First-principles data

crystal, space group, system, functional, remark, result
ScSiTe3, P-31m, -, SCAN+rVV10, -, hole mass (harmonic mean over directions) 0.301 m_e
RbScTe2, R-3m, -, MS1, -, hole mass (harmonic mean over directions) 0.342 m_e
C10H16N2O2, P-1, at 1 GPa, LDA, doubtful, hole mass (harmonic mean over directions) 4.629 m_e
HfO8Ti2Zr, Cm, -0.8% biaxial strain in the (001) plane, GGA-PBEsol, doubtful, hole mass (harmonic mean over directions) 1.686 m_e
BiMoN3, Ama2, -, r²SCAN, -, hole mass (harmonic mean over directions) 0.453 m_e
Bi2CuLiO2S2, P-4m2, -, r2SCAN+D3(BJ), -, hole mass (harmonic mean over directions) 1.019 m_e; median energy of the optical transitions 4.958 eV
BaCuLuS2Se, Cmcm, on the lattice of BaLaCuS2Se, vdW-DF2, -, hole mass (harmonic mean over directions) 0.657 m_e
Ge8H24N6NiO4, P-1, -, LDA+U, doubtful, hole mass (harmonic mean over directions) 2.560 m_e
C4H4GaI3N2, P-1, "+1.6% biaxial strain in the (001) plane, other dimensions held", LDA, doubtful, hole mass (harmonic mean over directions) 2.016 m_e
C6H6BrN, P21/m, at 6 GPa, PBEsol+D3, doubtful, hole mass (harmonic mean over directions) 2.518 m_e
Ba3WO6, Fm-3m, -, GGA-PBEsol, doubtful, hole mass (harmonic mean over directions) 2.390 m_e
Hg3STe3Zn, R3m, -, MVS, -, hole mass (harmonic mean over directions) 0.212 m_e